Computed values

amorphous SiO₂ surface bearing 4.1 OH groups per nm², HfI4 adsorbed on a full inhibitor layer of bis(dimethylamino)dimethylsilane (bound by SiMe2(NMe2)2 + H* → SiC4H12N* + C2H7N; 2.1 per nm²), less one molecule per cell,, A = 1.45 nm², P = 10 Pa; transition-state theory on rev-vdW-DF2//r2SCAN+rVV10 (remark: not checked against measurements; one patch of a glass that a learned potential made; the reference layer relaxed to a lower form; the slab has a lower form; with estimated vibrations); log10 of the fractional coverage of physisorbed or chemisorbed intact molecules in equilibrium with the gas at 250 °C, not counting reactions: -9.1
bare W(110), bis(tert-butylimido)bis(dimethylamido)molybdenum adsorbed on a full inhibitor layer of bis(dimethylamino)dimethylsilane (bound by SiMe2(NMe2)2 → SiC4H12N* + C2H6N*; 1.3 per nm²), less one molecule per cell,, 1.48 nm² cell, gas at 10 Pa; transition-state theory on optB88-vdW//r2SCAN+rVV10 (remark: not checked against measurements; with estimated vibrations); log10 of the fractional coverage of physisorbed or chemisorbed intact molecules in equilibrium with the gas at 250 °C, not counting reactions: -4.7